Simulation summary

Crystal  Space group  System  Functional  Surface energy [J m⁻²]
Hg2Th  P63/mmc  (11-20)-oriented surface, 7.2 Å film  DFT (PBEsol)  1.20
L21 Co2MnSi  -  (110)-oriented surface, 7.8 Å film  DFT-LDA  2.58